## KLaSn2O6 in P4/mmm
GGA-PBE results
calculated density: 6.128 g/cm3
mean nearest-neighbour (NN) spacing: 2.210 angstrom
unit-cell edge length a: 4.095 angstrom
cell parameter along the c axis: 8.263 angstrom
average of the 12 shortest interatomic distances from the K site: 3.041 angstrom

## ordered W0.5Mo0.5NF in P-6m2
vdW-DF-cx results
electronic DOS in a window of about ±0.2 eV centered on the Fermi energy: 1.224 states/eV per atom